Crystal & Space group & Case & Method & Remark & Change in relaxed ideal work of fracture per O atom (energy at the new surface minus that in the bulk, negative if embrittling) [eV] & Relative change in relaxed cleavage energy compared with the pristine crystal [%] & Energy per unit cross-sectional area to cleave into two relaxed surfaces [J/m2] \\
\hline
Ru (ruthenium metal) & P63/mmc, No. 194 & cleavage fracture along a (0001) sheet of O_i defects, 3.95 O atoms/nm² (1 per 4 primitive surface cells), charge-neutral supercell, cleaved between atomic layers 2.13 Å apart & RPBE on rescaled r2SCAN geometries & not checked against measurements & -4.02 & -51.0 & 2.38 \\